Computed values

Calculations on Ca8Pd (Fm-3m) with DFT-PBEsol yield a shear modulus of 9 GPa and a Young's modulus of 23 GPa.

With DFT-r2SCAN, we obtain for HfZrAu4 intermetallic (P4/mmm, no. 123) (treated as non-magnetic) a shear modulus of 41.6 GPa and a Young's modulus of 115 GPa.

With r2SCAN+rVV10, we obtain for Ba2F7Sb (P21/c, no. 14) a shear modulus of 27 GPa and a Young's modulus of 68 GPa.

Calculations on Ti3O5 (trititanium pentaoxide) (C2/m, no. 12) with DFT-r2SCAN yield a shear modulus of 100 GPa and a Young's modulus of 256 GPa.

Calculations on fluorite-type Ga2Pt (Fm-3m, no. 225) with DFT-r2SCAN yield a shear modulus of 23 GPa and a Young's modulus of 66 GPa.

Calculations on Co4Al2O9 (P-3c1) with DFT-r2SCAN yield a shear modulus of 165 GPa and a Young's modulus of 411 GPa.

Calculations on barium arsenide (BaAs) (P-62m, no. 189) with r2SCAN+rVV10 yield a shear modulus of 18 GPa and a Young's modulus of 47 GPa.

Calculations on K2Ti4O9 (potassium tetratitanate) (C2/c, no. 15) with r2SCAN+U yield a shear modulus of 27 GPa and a Young's modulus of 72 GPa.

Calculations on VF4 (P21/c) with r2SCAN+U+rVV10 yield a shear modulus of 24 GPa and a Young's modulus of 57 GPa.

With r2SCAN+U+rVV10, we obtain for copper magnesium oxide (CuMg3O4) (P4122, no. 91) a shear modulus of 107 GPa and a Young's modulus of 265 GPa.

Calculations on gallium aluminum vanadium oxide (Ga2AlV3O12) (P-1, no. 2) with DFT-r2SCAN yield a shear modulus of 90 GPa and a Young's modulus of 229 GPa.

With r2SCAN+rVV10, we obtain for TlOs2O2Br4 (Cmmm) a shear modulus of 28 GPa and a Young's modulus of 71 GPa.